CdSnSeTe (R3m), 2D sheet, 2L by r2SCAN+D3(BJ) => density of states within about 0.2 eV of the Fermi level 0.136 states/eV per atom
MnCuFe8Pd4Ni2 (I4/mmm) by r2SCAN meta-GGA => density of states within about 0.4 eV of the Fermi level 0.668 states/eV per atom, spin polarisation near the Fermi level -53.96 %, largest spin moment on one atom 3.178 μB
Sc4FeGa, (010)-oriented slab, ca. 12 Å thick, in the ordered crystal's own setting, outermost Sc sites occupied by Hf by DFT (PBEsol) => mean distance to the nearest neighbour 2.599 Å, height between the outermost atoms 9.461 Å, distance from a replaced site to the nearest atom of the rest of the film 2.390 Å
(110)-oriented CaScSe2 surface (P4/mmm), 11.2 Å thick film by r2SCAN meta-GGA => surface energy 0.43 J/m²
Ge3SnPb4 (Cm) by r2SCAN meta-GGA => mean distance from Sn to its 4 nearest neighbours 2.840 Å, mean distance from Pb to its 4 nearest neighbours 2.868 Å
Mo2Si3C5 (Cm), neutral interstitial H, simulation box of 30 atoms by DFT-LDA (remark: doubtful: the average over energy may be far from the value at the Fermi level itself, and can even change the other way) => density of states within about 0.4 eV of the Fermi level 0.359 states/eV per atom
Nb8NiPt3 (C2/m) by DFT (PBEsol) => energy of formation -0.35 eV per atom
TiNbCo5Al (P4/mmm), Zr at the Ti position, 1 of 4 replaced by r2SCAN meta-GGA => density of states within about 0.4 eV of the Fermi level 0.439 states/eV per atom, spin polarisation near the Fermi level -11.64 %, net spin moment of the cell 4.077 μB, largest spin moment on one atom 1.248 μB
Mg2Rh3In (Cmmm) by BEEF-vdW => density of states within about 0.2 eV of the Fermi level 0.406 states/eV per atom
Co5B2Si (Fmmm), Fe at the Co position (3-fold site), 1 of 20 replaced by r2SCAN meta-GGA => density of states within about 0.4 eV of the Fermi level 0.529 states/eV per atom, spin polarisation near the Fermi level -28.64 %, net spin moment of the cell 22.27 μB, largest spin moment on one atom 1.992 μB
RuPtZnAl (F-43m), neutral antisite Zn on the Ru sublattice, supercell size: 32 atoms, reference: pure elements by r2SCAN meta-GGA (remark: doubtful) => defect formation energy 0.39 eV
Sr3SSe2 (Immm), (010) surface, 12.3 Å film by WC => electron affinity 1.80 eV